DFT results

crystal & space group & case & method & surface energy [J/m2] \\
\hline
inverse spinel magnesium indium sulfide & Imma & (2 1 1)-oriented surface & LDA & 0.66 \\
CaGeO3 perovskite & Pnma & (110) surface & r²SCAN & 1.23 \\